Calculated properties

Zr<sub>6</sub>C<sub>5</sub> (zirconium carbide) [C2/m, #12], (1 1 0)-oriented surface, 4.7 Å film by DFT-LDA → calculated VBM–CBM gap 0.0 eV